First-principles data

LDA gives Mg4TaVAs6 (Cm) (remark: doubtful: the gap is so narrow that the bands may be inverted) a hole mass (harmonic mean over directions) of 0.510 m_e. r2SCAN predicts that Zn2CdTe3 (Cmc2_1) has a hole mass (harmonic mean over directions) of 0.268 m_e. r2SCAN gives ScCu2GaO4 (P-3m1) (remark: doubtful) a hole mass (harmonic mean over directions) of 2.283 m_e. PBEsol+D3(BJ) gives BeCaSSe (P3m1) a hole mass (harmonic mean over directions) of 1.108 m_e.